Ca substituting for Sr in Sr2PdCu3Sn4 in C222 (1 in 6) was studied in GGA-PBEsol, where its near-Fermi-level density of states (DOS, window half-width ≈ 0.4 eV) equals 0.442 states/eV per atom.
Within HSE, orthorhombic Sc3Si in Pnma is found to have a near-Fermi-level density of states (DOS, window half-width ≈ 0.4 eV) of 0.772 states/eV per atom.
Au substituting for Co (next to 10 Co and 2 Cu) in Co6Cu in C2/m (1 in 30) was studied in HSE, where its near-Fermi-level density of states (DOS, window half-width ≈ 0.4 eV) equals 0.282 states/eV per atom, its DOS spin polarization near E_F equals -28.05 %, its net spin magnetisation per cell equals 55.8 μ_B and its highest spin moment of any atom equals 2.153 μ_B.
Within GGA-PBEsol, Ge-site As in tetragonal Rh2SrSiGe in I4mm (site fraction 1/5) is found to have a near-Fermi-level density of states (DOS, window half-width ≈ 0.4 eV) of 0.370 states/eV per atom.
Within GGA-PBEsol, Ta-site Mo (15-fold site) in orthorhombic GaTa3C in Cmcm (site fraction 1/18) is found to have a near-Fermi-level density of states (DOS, window half-width ≈ 0.4 eV) of 0.390 states/eV per atom.
Within r²SCAN, monoclinic Ga3NiFe8 in C2 (far configuration) is found to have a near-Fermi-level density of states (DOS, window half-width ≈ 0.4 eV) of 0.593 states/eV per atom, a DOS spin polarization near E_F of -41.72 %, a net spin magnetisation per cell of 41.06 μ_B and a highest spin moment of any atom of 2.736 μ_B.
Within r2SCAN+SOC, As substituting for P in SrYPt2P2 in P-3m1 (1 in 8) is found to have a near-Fermi-level density of states (DOS, window half-width ≈ 0.4 eV) of 0.303 states/eV per atom.
orthorhombic ZnAg3Cu3Ni in Amm2 was studied in r²SCAN, where its near-Fermi-level density of states (DOS, window half-width ≈ 0.4 eV) equals 0.344 states/eV per atom and its mixing energy relative to NiCu6Zn and NiAg6Zn in the P4/mmm structure equals 65.31 meV atom⁻¹.